DFT results

* AlAs (aluminum arsenide), F substituting for As, charge-neutral defect, F relaxed from the lattice site to an interstitial-like position next to a vacancy: PBEsol (partly with r²SCAN force constants) + T-matrix (remark: not checked against measurements) lowest resonant phonon-scattering frequency, sharp or broad, from the scattering phase shifts 4.2 THz
* MoC (molybdenum monocarbide) (P-6m2), vacancy-assisted Ge migration, on the C sublattice, in a pair with one C vacancy: DFT (r2SCAN) (remark: not checked against measurements) binding energy of the solute–vacancy pair (positive values mean binding) 0.22 eV
* F adsorbed on clean HfN(100), coverage 9.8 nm⁻², periodic surface cell, 0.81 nm² in area: r²SCAN+rVV10 (remark: a rebuilt layer, which a real surface needn't reach; r2SCAN+rVV10's magnetism here may be an artefact) electron work function 5.12 eV, modification-induced work function change, ΔΦ 2.67 eV
* amorphous In-Zn oxide (In:Zn = 5:1), In atom (bonded to 6 O; 3.94 Å from the defect) at an O vacancy holding one H (charge +1; as H on metal; the missing O was bonded to 1 In and 2 Zn; nearest metals Zn at 1.8 Å, Zn at 1.9 Å, In at 2.0 Å, In at 3.2 Å and In at 3.7 Å): LAK on r²SCAN geometries (remark: such values missed their lab check, which had only other elements; a learned potential made the glass) QCC C_Q for In-115 339 MHz
* monoclinic (P21/c) HfO2 with Y on 6.25% of the cation sites and V on 6.25% of the cation sites, stress-free, one quasi-random Hf28Y2V2O64 cell: DFT (PBEsol) (remark: not checked against measurements) energy referenced to the polar Pca21 structure -50.2 meV per formula unit
* Ge (germanium), substitutional P dopant next to a substitutional Al dopant, lowest-energy structure taken separately for each charge: DFT (r2SCAN) algebraically smallest eigenvalue of Pij, the elastic dipole tensor, in the 0 charge state (positive if the crystal expands) -1.6 eV, P2 (q = 0), elastic dipole tensor eigenvalue with P1 ≤ P2 ≤ P3 (positive for expansion) -1.0 eV, largest principal value of the elastic dipole tensor in charge state 0 (positive for lattice expansion) -1.0 eV
* O interstitial in low-density amorphous InGaZnO₄ (5.24 g/cm³), at a site where it rests at charge 0 as a peroxide ion, with O bonded to Ga at 1.99 Å, In at 2.21 Å, and O bonded to Zn at 2.07 Å, In at 2.25 Å, Zn at 2.29 Å: DFT (r2SCAN) (remark: a learned potential made the glass; not checked against measurements, and a related check on crystals missed; a single hole may be bound too weakly; one site in one model; includes a lasting rearrangement of the glass; a lower form of another sort isn't counted; the holes would rather be in the valence band) (2-/-) thermodynamic transition level above the valence band edge -0.25 eV
* fluorinated monoclinic HfO2(001), with 7.6 bridging F per nm², after replacing 0.9 O per nm² by 2 F each, removal of one surface atom as HfF4(g), 1.05 nm² cell: rev-vdW-DF2//r²SCAN+rVV10 (remark: not checked against measurements; a rebuilt layer, which a real surface needn't reach; an upper bound; the starting surface has a lower form) ΔE_removal at the most favorable site found, with any ligands drawn from the surface 4.43 eV
* amorphous Ga-Zn-O with Ga:Zn = 1:2, Zn atom (bonded to 4 O; 3.14 Å from the defect) at an O vacancy (charge 0; the missing O was bonded to 4 Zn; nearest metals Zn at 1.4 Å, Zn at 1.4 Å, Zn at 1.7 Å, Zn at 3.1 Å and Zn at 3.4 Å): DFT (r2SCAN) (remark: such values missed their lab check; a learned potential made the glass) ⁶⁷Zn NQCC (C_Q) 32.5 MHz, quadrupolar asymmetry 0.79
* amorphous In-Ga-O with In:Ga = 2:1, O atom (neighbours Ga at 1.80 Å (which has 4 O), In at 2.15 Å (6 O), In at 2.16 Å (6 O); 3.25 Å from the defect) at an O vacancy holding two H (charge 0; as two H on metals; the missing O was bonded to 2 In and 2 Ga; nearest metals Ga at 2.0 Å, Ga at 2.0 Å, In at 2.6 Å, In at 2.6 Å and Ga at 3.5 Å): HSE06 ΔSCF on r²SCAN geometries (remark: not checked against measurements; a learned potential made the glass) O 1s BE shift vs. mean O BE of the defect-free film 0.07 eV
* Rh adatom on Zr(0001): DFT (PBEsol) shortest distance to an Zr atom at the transition state of the lowest-barrier hop 2.46 Å, Δz from the clean surface's topmost atom, at the saddle point of the hop with the lowest activation energy 1.75 Å, abs(ms) of the adatom from Hirshfeld partitioning, saddle point of the lowest-barrier hop 0.00 μ_B
* a Si vacancy near the interface of SiO2 on 4H-SiC(11-20), 6.8 Å into the 4H-SiC from interface 1, at a site bonded to 4 C: hybrid DFT (HSE06) (remark: one site in one model; the defect moves or rebonds away from this site; this method missed its lab check; includes rebonding) vertical transition level for charge +1 to 0 above the VBM of 4H-SiC 2.71 eV, reorganization energy in the final charge state, q = +1 → 0 0.59 eV, vertical transition level for charge 0 to +1 above the VBM of 4H-SiC 1.48 eV, reorganization energy in the final charge state, q = 0 → +1 0.65 eV, ΔQ between the relaxed geometries of charge states +1 and 0 10.5 amu^½ Å